Within r2SCAN, planar-constrained hexagonal h-Al<sub>0.75</sub>Sc<sub>0.25</sub>N with 4.17% of the cations replaced by In (no applied stress, one SQS realization with cell contents Al<sub>34</sub>Sc<sub>12</sub>In<sub>2</sub>N<sub>48</sub>) (remark: not checked against measurements) is found to have a lattice parameter a of 3.415 Å and a unit-cell parameter c of 4.300 Å. The reaction Si-H + H2O → Si-OH + H2 of one molecule with one Si-H bond in hydrogenated amorphous silicon carbide (SiC:H) with 42% H (modelled as Si40C44H60) (at one 1.49 Å bond picked for a low transition state, with the attacked Si bonded to H at 1.49, C at 1.86, C at 1.90 and C at 1.92 Å, and the leaving H to 1 Si, at the transition state) was studied in r2SCAN+rVV10 (remark: the glass is a bond-switching model), where its imaginary frequency (rest of the glass fixed) equals 875 cm⁻¹, its Si(attacked)–H(leaving) distance equals 1.80 Å, its interatomic distance from the attacked Si center to the O of the reacting molecule equals 1.86 Å, its internuclear distance r from the transferred H to the O of the attacking molecule equals 1.08 Å and its d(H_leaving–H_transferred) equals 1.24 Å. half-Heusler ZrNiBi (after r2SCAN structural relaxation) was studied in r2SCAN + SOC + Boltzmann transport with a constant mean free path (remark: the same calculation in r2SCAN missed its lab check), where its ordinary Hall effect (OHE) coefficient at 295 K (weak field, negative for electrons) equals -2.24 ×10⁻¹⁰ m³/C. Within RPBE on rescaled r2SCAN geometries, a S interstitial defect in palladium (No. 225) (energetically favored site, sulfur surrounded by 6 Pd, supplied by H<sub>2</sub>S decomposition giving off H<sub>2</sub>) (remark: not checked against measurements; run without spin, though r2SCAN would give the crystal moments) is found to have an E<sub>sol</sub> (no ZPE) of 0.57 eV and an E<sub>sol</sub> incl. r2SCAN ZPE of 0.52 eV. Within r2SCAN+rVV10, polar orthorhombic (Pca21) Hf<sub>0.5</sub>Zr<sub>0.5</sub>O<sub>2</sub> with Ga on 6.25% of the cation sites and compensating vacancies on 1.56% of the O sites (film orientation (001), -3% biaxial strain, Hf<sub>15</sub>Zr<sub>15</sub>Ga<sub>2</sub>O<sub>63</sub> simulation cell, one quasi-random structure) is found to have a crystallographic density of 8.423 g/cm3 and an effective polar vibrational mode frequency of 314 cm⁻¹. An O atom (neighbours Ga at 1.97 Å (which has 4 O), Ga at 2.02 Å (5 O), In at 2.17 Å (6 O), Ga at 2.24 Å (4 O); 2.66 Å from the defect) at an O vacancy (charge +1; the missing O was bonded to 3 Ga; nearest metals Ga at 1.6 Å, Ga at 1.9 Å, Ga at 2.2 Å, In at 3.2 Å and Ga at 3.7 Å) in amorphous In-Ga oxide (In:Ga = 1:2) was studied in HSE06 on r2SCAN geometries (remark: a learned potential made the glass; this form is never the stable one in HSE06), where its integrated s spin density within the atom's PAW sphere equals 0.013 electrons and its spin-up minus spin-down p occupancy of the atom's PAW sphere equals 0.100 electrons. Within rev-vdW-DF2, tBuOH adsorbed on bare C54-TiSi2(001) (0.64 intact molecules per nm²) (remark: not checked against measurements; the thin slab distorts; the surface is metastable, as it has a lower form) is found to have an adsorption energy E<sub>ads</sub> (negative = exothermic) of -1.20 eV. Within PBEsol, wurtzite-type GaN with calcium substituted on 8.33% and tin on 8.33% of the cation sites (no applied stress, one SQS realization with cell contents Ga<sub>40</sub>Ca<sub>4</sub>Sn<sub>4</sub>N<sub>48</sub>) (remark: not checked against measurements) is found to have a k<sub>t</sub>^2 of 2.8 %. Within RPBE on rescaled rev-vdW-DF2 geometries, a single hafnium solute atom on a substitutional site 4.2 Å below the (0001) surface of ruthenium (remark: the same calculation in rev-vdW-DF2 missed its lab check on pure metals) is found to have a formation energy of substitutional Hf on the Ru site (referenced to the elemental solids) of -0.50 eV. the aqueous-phase hydrolysis of the Si-C linkage by H<sub>3</sub>O⁺ in the Si(OH)<sub>3</sub>-CH<sub>3</sub> cluster representing a low-κ organosilicate dielectric (1 M etchant, +3 explicit H2O, dissociative route) was studied in PBE0-D3(BJ)/SMD//B3LYP-D4 (remark: this method missed its lab check; the change with temperature is unreliable; probably too high, as the hydronium must stay beside the bond), where its per-bond log10 TST rate (rate in s⁻¹) for 1 M etchant at T = 80 °C equals -13.6 and its per-bond log10 TST rate (rate in s⁻¹) for 1 M etchant at T = 160 °C equals -10.6. Within B3LYP-D4/C-PCM with no outer waters, [LaF<sub>3</sub>(H<sub>2</sub>O)<sub>5</sub>](aq) (distorted dodecahedral, singlet) is found to have a largest harmonic wavenumber of 3842 cm⁻¹. Within r2SCAN+rVV10, Ta(110) with adsorbed O<sub>3</sub> and no other surface species or termination layer (coverage 0.81 per nm², reacted: split into 3 × O (on Ta), 2 O-O bonds opened) is found to have an E<sub>ads</sub>,nl (nonlocal dispersion part of the adsorption energy) of -0.25 eV. Within r2SCAN, interstitial C in B-Ta2O5 (C2/c) is found to have a d<sub>NN</sub>(C–O) at q = +4 of 1.27 Å, a d<sub>NN</sub>(C–O) at q = 0 of 1.26 Å and a d<sub>NN</sub>(C–O) at q = -2 of 1.48 Å. Within r2SCAN+rVV10, layered hexagonal (held flat) Al0.67Sc0.33N with Lu on 2.08% of the cation sites (stress-free, one quasi-random Al31Sc16LuN48 cell) (remark: not checked against measurements) is found to have a lattice parameter a of 3.443 Å and a unit-cell parameter c of 4.291 Å. Within r2SCAN+rVV10, the reaction SiHCl(g) + H* → SiH2Cl* (insertion in a surface bond) at a surface Si atom on H-covered 4H-SiC(0001) (0.98 nm² cell) (remark: not checked against measurements) is found to have an adsorption energy of the reactant before it reacts (negative values mean binding) of -0.47 eV and a product energy referenced to the separated reactants of -2.05 eV. polar orthorhombic (Pca21) ZrO2 with Y on 6.25% of the cation sites and Ta on 6.25% of the cation sites ((001) film at 0% biaxial strain, one quasi-random Zr28Y2Ta2O64 cell) was studied in PBEsol (remark: not checked against measurements), where its one third of the trace of the static dielectric tensor at fixed strain equals 26.7, its out-of-plane static dielectric constant at fixed strain equals 27.7, its mean optical dielectric constant equals 5.50, its κ along the long axis a (static, fixed strain) equals 23.0, its constant-strain static dielectric constant, b-axis component equals 29.5 and its static dielectric constant parallel to the polarization axis c at constant strain equals 27.7.